Computed values

1. YGaSe3 (P3m1), freestanding sheet, N = 2 layers: CHGNet 0.3.0+D3(BJ) (machine-learned potential) cleavage energy E_cl 0.31 J m⁻²
2. MnFeNi2 (Pmmm): DFT-PBE net magnetic moment μ 1.86 Bohr magnetons per atom